First-principles data

Cr₂RhN (P6̄m2), neutral Rh vacancy, 36-atom cell, from the pure elements by PBEsol → ΔE_f 3.36 eV
Zr₄CO (Pnc2), neutral O self-interstitial, 24-atom cell, from the pure elements by SevenNet-l3i5 (machine-learned potential) → ΔE_f -4.62 eV
GaAlAsSb (R3m), neutral As-on-Sb antisite defect (next to 1 Al and 3 Ga), 32-atom cell, from the pure elements by MACE-MPA-0 (machine-learned potential) → ΔE_f -0.46 eV
Ti3WMo2B4 (Amm2), neutral Mo-on-Ti antisite (10-fold site), 30-atom cell, from the pure elements by r2SCAN → ΔE_f 0.11 eV
SrRhO6I (P312), neutral Rh interstitial, 27-atom cell, from the pure elements by SevenNet-0+D3(BJ) (machine-learned potential) → ΔE_f 1.57 eV
GaAl₆N₃P₄ (R3m), neutral Al vacancy (site 5 of 6), 42-atom cell, from the pure elements by r2SCAN → ΔE_f 3.50 eV
SrPt₂ZnIn (I4̄m2), neutral In-on-Sr antisite defect, 25-atom cell, from the pure elements by PBEsol → ΔE_f 1.88 eV
Ti₂Cu₃Al₃ (Pmmm), neutral Cu-on-Ti antisite defect, 32-atom cell, from the pure elements by SevenNet-l3i5 (machine-learned potential) → ΔE_f 0.93 eV
TaPt₃Se₆Te₂ (P3m1), neutral Se vacancy (site 1 of 6), 36-atom cell, from the pure elements by r²SCAN+D3(BJ) → ΔE_f 2.68 eV
InAlO₃ (R3), neutral In vacancy (3-fold site), 40-atom cell, from the pure elements by LDA (remark: doubtful: it includes the strain energy of another functional's geometry) → ΔE_f 7.99 eV
Cd₇S₃SeTe₃ (R3m), neutral Cd vacancy (site 7 of 7), 42-atom cell, from the pure elements by r2SCAN → ΔE_f 3.85 eV
Hf3Zr3ZnBi2 (P31m), neutral Hf-on-Bi antisite, 27-atom cell, from the pure elements by PBEsol → ΔE_f 2.54 eV
rocksalt NaH, neutral Na vacancy, 54-atom cell, H-rich by MACE-MPA-0 (machine-learned potential) → ΔE_f 0.64 eV
TiNbGaC (P6̄m2), neutral Ti-on-Nb antisite defect, 32-atom cell, from the pure elements by PBEsol → ΔE_f -0.38 eV
Au₄Ag₅InSn₂ (P3m1), neutral Ag-on-In antisite defect, 48-atom cell, from the pure elements by PET-OMAD-S (machine-learned potential) → ΔE_f -0.18 eV
Ca3N (P63/mcm), neutral N vacancy, 24-atom cell, Ca-rich by PET-MAD-S 1.6 (machine-learned potential) → ΔE_f 0.02 eV
Cd₄Zn₄S₇Te (Pm), neutral Te-on-Cd antisite defect (site 4 of 4), 32-atom cell, from the pure elements by r2SCAN → ΔE_f 3.38 eV
Co₄Ni₃ (P6₃/m), neutral Ni-on-Co antisite defect (next to 7 Co and 5 Ni), 28-atom cell, Ni-rich by r2SCAN → ΔE_f 0.04 eV
CaPt₃PdB (P6/mmm), neutral B vacancy, 36-atom cell, from the pure elements by HSE06 (remark: doubtful: it includes the strain energy of another functional's geometry) → ΔE_f 1.38 eV
Ca₃Mg₂Al (P2/m), neutral Mg vacancy (next to 8 Ca and 6 Mg), 48-atom cell, from the pure elements by PET-OMat-S (machine-learned potential) → ΔE_f 0.75 eV
VCuZn₆ (P4/mmm), neutral Zn-on-vanadium antisite defect, 32-atom cell, from the pure elements by optB88-vdW (remark: doubtful: it includes the strain energy of another functional's geometry) → ΔE_f 0.55 eV
BaPbSn₂O₆ (Pmm2), neutral O vacancy (site 4 of 4), 40-atom cell, from the pure elements by PBEsol → ΔE_f 3.93 eV
In₄SbSe₃ (I4/mmm), neutral In vacancy (next to 2 Sb and 4 Se), 32-atom cell, from the pure elements by MS1 (remark: doubtful: it includes the strain energy of another functional's geometry) → ΔE_f 0.47 eV
TiNbWAl₉ (Cm), neutral Al vacancy (next to 8 Al, 1 Nb and 3 Ti), 36-atom cell, from the pure elements by r2SCAN → ΔE_f 2.59 eV